Calculated properties

A (001) slab of orthorhombic GeHfMo (space group Pnma, No. 62) (12.4 Å thick) was studied in HSE06 (remark: doubtful: it includes the strain energy of another functional's geometry), where its specific surface energy equals 2.40 J/m2.
Within r2SCAN, a (10-10) slab of trigonal Co2Fe2NiPt (space group P-3m1, No. 164) (14.0 Å thick) (remark: doubtful: it includes the strain energy of another functional's geometry) is found to have a specific surface energy of 2.27 J/m2.
A (001) slab of tetragonal nickel germanide (space group P4/nmm, No. 129) (14.4 Å thick) was studied in r²SCAN+rVV10, where its specific surface energy equals 1.60 J/m2.
A (100) slab of tetragonal AlO6TaTi (space group P42nm, No. 102) (6.9 Å thick) was studied in HSE06, where its specific surface energy equals 1.12 J/m2.
A (100) slab of monoclinic Al7Ca3Cu2 (space group C2/m, No. 12) (13.5 Å thick) was studied in HSE06 (remark: doubtful: it includes the strain energy of another functional's geometry), where its specific surface energy equals 1.03 J/m2.
Within MACE-MPA-0 (machine-learned potential), a (110) slab of LiMgPdSn-type CoFeSnTi (8.5 Å thick) is found to have a specific surface energy of 1.80 J/m2.
Within PBEsol, a (10-10) slab of trigonal CdO3Sr2 (space group P-3m1, No. 164) (15.4 Å thick) (remark: doubtful: the cells may differ in a second way, such as a distortion that only some of them made, so their differences needn't come from the stated change) is found to have a specific surface energy of 1.25 J/m2.
Within r²SCAN+SOC, a (010) slab of orthorhombic HfRuSi (space group Pnma, No. 62) (6.1 Å thick) is found to have a specific surface energy of 2.62 J/m2.
Within PET-OMAD-S (machine-learned potential), a (110) slab of tetragonal AgAuZr2 (space group P4mm, No. 99) (9.8 Å thick) is found to have a specific surface energy of 1.54 J/m2.
Within r2SCAN, the (10-10) surface of CdGa2HfO6 (space group P-3m1) (11.9 Å film) is found to have a specific surface energy of 0.44 J/m2.
A (10-10) slab of trigonal Rh3Zn2Zr (space group P-3m1, No. 164) (3.8 Å thick) was studied in HSE03 (remark: doubtful: it includes the strain energy of another functional's geometry), where its specific surface energy equals 2.03 J/m2.
A (110) slab of tetragonal GaSc5Te4 (space group I4/m, No. 87) (12.9 Å thick) was studied in mBEEF (remark: doubtful: it includes the strain energy of another functional's geometry), where its specific surface energy equals 0.46 J/m2.
Within HISS, a (110) slab of orthorhombic Hf3Se (space group Cmcm, No. 63) (10.1 Å thick) (remark: doubtful: it includes the strain energy of another functional's geometry) is found to have a specific surface energy of 1.81 J/m2.
Within HSE06, a (100) slab of tetragonal AgIn4 (space group I4/m, No. 87) (6.9 Å thick) (remark: doubtful: it includes the strain energy of another functional's geometry) is found to have a specific surface energy of 0.36 J/m2.
Within PBEsol, a (110) slab of tetragonal RuZnZr2 (space group P4/mmm, No. 123) (9.2 Å thick) is found to have a specific surface energy of 1.83 J/m2.
Within HSE06, a (100) slab of orthorhombic AuCsS (space group Cmcm, No. 63) (10.4 Å thick) is found to have a specific surface energy of 0.16 J/m2.
A (11-20) slab of rhombohedral AuBrCa2O2 (space group R-3m, No. 166) (5.7 Å thick) was studied in r2SCAN, where its specific surface energy equals 0.78 J/m2.
The (100) surface of Ir3RhIn4 (space group I4/mmm) (9.1 Å film) was studied in r2SCAN, where its specific surface energy equals 1.17 J/m2.
The (11-20) surface of NbV2C2 (space group R-3m) (9.0 Å film) was studied in PBEsol, where its specific surface energy equals 3.44 J/m2.
A (100) slab of tetragonal AsScTe (space group P4/nmm, No. 129) (3.9 Å thick) was studied in LDA (remark: doubtful: it includes the strain energy of another functional's geometry), where its specific surface energy equals 0.74 J/m2.
Within HSE06, a (10-10) slab of hexagonal InPdSr (space group P-62m, No. 189) (6.5 Å thick) (remark: doubtful: it includes the strain energy of another functional's geometry) is found to have a specific surface energy of 0.70 J/m2.
Within PBEsol, the (10-10) surface of LaCu3Ge2 (space group P63/mmc) (10.6 Å film) is found to have a specific surface energy of 1.52 J/m2.
A (110) slab of orthorhombic FeNZr3 (space group Cmcm, No. 63) (12.5 Å thick) was studied in LDA (remark: doubtful: it includes the strain energy of another functional's geometry), where its specific surface energy equals 2.19 J/m2.
The (100) surface of Sr4Au2N (space group I4/mmm) (7.6 Å film) was studied in HISS (remark: doubtful: it includes the strain energy of another functional's geometry), where its specific surface energy equals 0.48 J/m2.
A (010) slab of orthorhombic Au3Mg2Y3Zn (space group Amm2, No. 38) (19.5 Å thick) was studied in PBEsol, where its specific surface energy equals 1.37 J/m2.
The (101) surface of Ta4FeZn (space group P4/mcc) (3.9 Å film) was studied in HSE12 (remark: doubtful: it includes the strain energy of another functional's geometry), where its specific surface energy equals 2.68 J/m2.
A (001) slab of monoclinic zinc tungstate (space group P21/c, No. 14) (7.7 Å thick) was studied in r²SCAN+rVV10, where its specific surface energy equals 1.22 J/m2.
A (100) slab of tetragonal RuSn3Sr (space group I4mm, No. 107) (4.8 Å thick) was studied in PBEsol, where its specific surface energy equals 0.86 J/m2.
Within MS1, a (11-20) slab of rhombohedral ordered Cd0.2Zn0.8S0.4Te0.6 (space group R3m, No. 160) (8.3 Å thick) (remark: doubtful: it includes the strain energy of another functional's geometry) is found to have a specific surface energy of 0.24 J/m2.
Within r²SCAN+rVV10, the (110) surface of Pd2NiAu (space group P4/mmm) (5.9 Å film) (remark: doubtful: it includes the strain energy of another functional's geometry) is found to have a specific surface energy of 1.91 J/m2.
The (010) surface of K2Ag2GeSe4 (space group Fddd) (10.2 Å film) was studied in MS0 (remark: doubtful: it includes the strain energy of another functional's geometry), where its specific surface energy equals 0.23 J/m2.
A (101) slab of tetragonal AuIn4Pd (space group P4/mmm, No. 123) (7.4 Å thick) was studied in r2SCAN, where its specific surface energy equals 0.72 J/m2.